crystal & symmetry & case & functional & magnetization M [Bohr magnetons per atom] \\
\hline
hexagonal FeSe(10-10) surface & P6_3/mmc, #194 & 12.9 Å thin film & DFT-LDA & 0.9 \\
CoTi & - & (110) thin film, around 8 angstroms thick, outermost titanium swapped out for aluminum & DFT-LDA & 0.0 \\
orthorhombic FeW7Ni2 & Amm2, #38 & - & WC & 0.2 \\
monoclinic Ti3VO8 & C2/m, #12 & - & AM05 & 0.1 \\